Simulation summary

gaseous Mn(allyl)2⁺ (quintet, rearranged, cation of: bis(allyl)manganese) was studied in ωB97X-D3(BJ), where its zero-point energy equals 3.925 eV. Within LDA, Sc-doped antipolar orthorhombic Pbca ZrO₂ with 6.25% Sc on the cation sites and 1.56% charge-compensating O vacancies on the O sites (polar-phase (001) in-plane lattice, ε∥ = -2%, this phase in its lowest-energy epitaxial orientation, single quasirandom Zr₃₀Sc₂O₆₃ supercell) (remark: not checked against measurements) is found to have an energy relative to the polar Pca21 film of -41.4 meV per formula unit. EtCpH adsorbed on Al/Co-terminated CoAl(110) (EtCpH: 1-ethylcyclopentadiene) was studied in rev-vdW-DF2, where its zero-point energy change on adsorption equals -0.01 eV, its net Bader charge on the adsorbate equals -0.80 e, its work function change on adsorption (one adsorbate per 0.91 nm²) equals -1.12 eV and its highest harmonic wavenumber of the adsorbate equals 3042 cm-1. A C atom (in C9H17HfN2O3; bonded to H and 2 C; C-C 1.34 to 1.49 Å) of the adsorbed product of the step O-Hf(C5H5)(NMe2)2* + O3 → O-Hf(NMe2)2(C5H5O3)* (earlier: HfCp(NMe2)3 binds at O-H and loses NMe2 as HNMe2) on α-cristobalite SiO2(101) with 4.9 single silanols per nm² (coverage 0.61 per nm²) was studied in HSE06 ΔSCF on r2SCAN+rVV10 geometries (remark: not checked against measurements; the product may have lower forms), where its core-level C 1s binding-energy shift (relative to C bonded to H, 2 C and Hf in gaseous HfCp(NMe2)3) equals -0.62 eV.